Simulation summary

DFT (r2SCAN) predicts that B$_4$NP$_2$As in Pmm2, no. 25 has a calculated band gap of 0.6 eV.